PuFeAl (No. 189) was studied in r2SCAN, where its E$_{form}$ equals -0.18 eV per atom. Within r2SCAN, beta-Lu$_{2}$Si$_{2}$O$_{7}$ is found to have an E$_{form}$ of -3.48 eV per atom. Within r2SCAN, Mn$_{6}$Ru$_{2}$H (No. 139) is found to have an E$_{form}$ of -0.10 eV per atom. Co4InO8 (F-43m) was studied in r2SCAN+U, where its E$_{form}$ equals -1.20 eV per atom.